Na4Ca2SnP4 in Cc
functional: r2SCAN+rVV10
volume: 24 Å³ per atom

Zn2Au2Mg3P4 in P-3m1, No. 164
functional: r2SCAN
states at the Fermi level: 0.11 per eV per atom

Al2V3 in C2/c, No. 15
functional: r2SCAN
permittivity at 633 nm (ε1): 2.8
permittivity at 633 nm (ε2): 27

MoPrO4 in C2/c, No. 15
functional: r2SCAN+U
electron density of states mass: 1.2 m_e
effective density of conduction states at 300 K: 3.1e+19 per cm³
distance to the next conduction band of its spin: 0.76 eV
hole mass: 14 m_e
hole density of states mass: 13 m_e
effective density of valence states at 300 K: 1.2e+21 per cm³

Be2TlNaF6 in C2/c, No. 15
functional: r2SCAN
electron mass (at 4° from c): 0.73 m_e
electron mass (along b): 0.85 m_e
electron mass (at 4° from the normal to the bc plane): 0.91 m_e

CuPd7 in Fm-3m, No. 225
functional: r2SCAN
remark: metallic, and in good metals electrons carry most of the heat
electronic thermal conductivity by Wiedemann Franz at 300 K: 76 W/(m K)
bulk over shear modulus: 3.11
longitudinal sound speed: 4.72 km/s
transverse sound speed: 2.24 km/s
mean sound speed: 2.52 km/s
Debye temperature: 307 K
minimum lattice thermal conductivity: 0.86 W/(m K)

In2ZrY in Cmmm, No. 65
functional: r2SCAN
volume: 24 Å³ per atom

AlZn2MgBa in I-4m2, No. 119
functional: r2SCAN
width of hyperbolic range: 0.00 eV
mean interband ε2 from 800 to 2500 nm: 32

Nb2ZnSe4 in C2/m, No. 12
functional: r2SCAN
interband ε2 (0.5 eV): 15
interband ε2 (0.75 eV): 8.8
interband ε2 (1 eV): 5.5
interband ε2 (1.25 eV): 6.7
interband ε2 (1.5 eV): 7.3
interband ε2 (2 eV): 5.5

CuNiMg14 in Amm2, No. 38
functional: r2SCAN
states at the Fermi level: 0.33 per eV per atom

TlTbCdCl6 in P-31c
functional: r2SCAN+rVV10
mean electron effective mass: 0.79 electron masses

IrNb5Ta2 in I4/mmm, No. 139
functional: r2SCAN
absorption of a small sphere in water (400 to 700 nm): 12 μm²/μm³
absorption of a small sphere in water (700 to 1350 nm): 3.4 μm²/μm³

PtRh2Mg in Imma, No. 74
functional: r2SCAN
formation energy: -0.4 eV per atom

PaFeAsN in P4/nmm
functional: r2SCAN
resistivity times mean free path along worst axis: 120 ×10⁻¹⁶ Ω m²
spin polarisation of current: -29 %

NiCu2Zn3 in P-3m1
functional: r2SCAN
shear modulus: 38.0 GPa
Young's modulus: 105 GPa
Poisson ratio: 0.38
density: 8.71 g/cm³
hydrostatic bulk modulus: 146 GPa
universal anisotropy index: 22

Pu3CuCs2O12 in P-1, No. 2
functional: r2SCAN+U
quadrupole coupling size (Cu): 83.8 MHz
highest NQR line (Cu): 42.0 MHz